Calculations on a neutral Rh antisite on the Pd site (next to 6 Pd and 6 Rh) in Pd7Rh2 [P-31m, #162] (Pd-rich environment, 27 atoms per supercell) with r²SCAN+SOC (remark: doubtful: it includes the strain energy of another functional's geometry) yield a formation energy of -0.15 eV.

Calculations on CsF2 [I4/mmm, #139] with DD-r²SCANH yield a computed largest Eg near the Fermi energy of 4.445 eV and a computed ε(lowest unoccupied) − ε(highest occupied) of 4.445 eV.